Crystal  Symmetry  Method  Magnetic moment [μ_B/atom]
tetragonal neodymium cuprate  I4/mmm, no. 139  DFT (PBE)  0.85